| crystal | space group | system | functional | remark | result |
|---|---|---|---|---|---|
| Ti2GaC MAX phase | P63/mmc | - | WC | - | density of states within about 0.4 eV of the Fermi level 0.379 states/eV per atom |
| CrB-type NiB | - | copper on the nickel site, 12.5% Cu | r²SCAN+rVV10 | - | density of states within about 0.4 eV of the Fermi level 0.314 states/eV per atom |
| Al3In | R-3m | Ga substituting for In, under -1.5% of biaxial strain in the (111) plane, 1 in 9 | GGA-PBE | - | density of states within about 0.4 eV of the Fermi level 0.443 states/eV per atom |
| Hf1 N3 V1 Zr1 | P3m1, no. 156 | fluorine on the nitrogen site (next to 3 V and 3 Zr), 16.7% F | GGA-PBE | doubtful | density of states within about 0.4 eV of the Fermi level 0.539 states/eV per atom; net spin moment of the cell 2.92 μB; largest spin moment on one atom 1.383 μB |
| As2 Ga3 N1 | P3m1, no. 156 | silicon on the arsenic site (site 2 of 2), 1 in 8 | PBE+D3(BJ) | - | density of states within about 0.4 eV of the Fermi level 0.136 states/eV per atom |
| CrMnSb2 | Pnnm | Fe substituting for Mn, 1 in 8 | optB88-vdW | - | density of states within about 0.4 eV of the Fermi level 0.686 states/eV per atom; spin polarisation near the Fermi level -2.81 %; net spin moment of the cell 48.81 μB; largest spin moment on one atom 3.362 μB |
| B4 Mg1 Sc1 | Pmmm, no. 47 | - | GGA-PBE | - | density of states within about 0.4 eV of the Fermi level 0.198 states/eV per atom |
| C1 Ge1 Si2 | Pmm2, no. 25 | neutral vacancy on the carbon sublattice (site 3 of 3), 32-atom cell | GFN1-xTB (tight binding) | - | density of states within about 0.4 eV of the Fermi level 0.223 states/eV per atom |
| C1 Sn1 | P3m1, no. 156 | - | GGA-PBE | - | density of states within about 0.4 eV of the Fermi level 0.109 states/eV per atom |
| Hf1 Nb1 S4 | P2/m, no. 10 | vanadium on the niobium site, 1 in 4 | DFT-LDA | - | density of states within about 0.4 eV of the Fermi level 0.397 states/eV per atom; spin polarisation near the Fermi level 11.51 %; net spin moment of the cell 0.967 μB; largest spin moment on one atom 0.804 μB |
| Cu2 Sb2 Sr1 | P4/nmm, no. 129 | neutral vacancy on the copper sublattice (4-fold site), 30-atom cell | rSCAN | - | density of states within about 0.4 eV of the Fermi level 0.297 states/eV per atom |
| Ti1 W1 | Cmmm, no. 65 | hafnium on the titanium site, 1 in 16 | r2SCAN meta-GGA | - | density of states within about 0.4 eV of the Fermi level 1.168 states/eV per atom |
| LiRh2Si2 | P4/mbm | In substituting for Si, 1 in 12 | GGA-PBE | - | density of states within about 0.4 eV of the Fermi level 0.266 states/eV per atom |
| S4 Sn1 Ta1 | P-3m1, no. 164 | neutral antisite tin on the sulfur sublattice (next to 3 Ta), 24-atom cell | DFT-LDA | - | density of states within about 0.4 eV of the Fermi level 0.344 states/eV per atom |
| B2 C3 Th3 | P2/m, no. 10 | oxygen on the boron site, 1 in 8 | r2SCAN meta-GGA | - | density of states within about 0.4 eV of the Fermi level 0.293 states/eV per atom |
| Hf1 N2 Zr1 | P-6m2, no. 187 | - | WC | - | density of states within about 0.4 eV of the Fermi level 0.274 states/eV per atom |
| C1 Ge3 | R3m, no. 160 | aluminum on the germanium site (next to 3 C), 1 in 21 | GFN1-xTB (tight binding) | - | density of states within about 0.4 eV of the Fermi level 0.129 states/eV per atom |
| TaMoSe3Te | P3m1 | Sc substituting for Mo, 1 in 4 | r2SCAN meta-GGA | doubtful | density of states within about 0.4 eV of the Fermi level 0.648 states/eV per atom |
| C3 Ge1 Si4 | P-43m, no. 215 | - | r2SCAN meta-GGA | doubtful | density of states within about 0.4 eV of the Fermi level 0.079 states/eV per atom |
| Cd1 In1 Pt1 Zn1 | P4mm, no. 99 | - | GGA-PBE | - | density of states within about 0.4 eV of the Fermi level 0.260 states/eV per atom |
| Hf1 Si4 Ti1 | Amm2, no. 38 | tantalum on the hafnium site, 1 in 9 | GGA-PBE | - | density of states within about 0.4 eV of the Fermi level 0.295 states/eV per atom |
| S3 Se1 Ta1 W1 | P3m1, no. 156 | antimony on the sulfur site (site 3 of 6), 16.7% Sb | rev-vdW-DF2 | - | density of states within about 0.4 eV of the Fermi level 0.305 states/eV per atom |
| HfNbAlC | P-3m1 | neutral Al vacancy, 32-atom cell | r2SCAN meta-GGA | - | density of states within about 0.4 eV of the Fermi level 0.417 states/eV per atom |
| TaWMo2Se8 | Pmm2 | neutral Se vacancy (next to 2 Mo and 1 Ta), 24-atom cell | GFN1-xTB (tight binding) | - | density of states within about 0.4 eV of the Fermi level 0.221 states/eV per atom |